Calculated properties

O1-nickel dioxide
functional: rev-vdW-DF2
calculated direct gap Eg,dir: 0.958 eV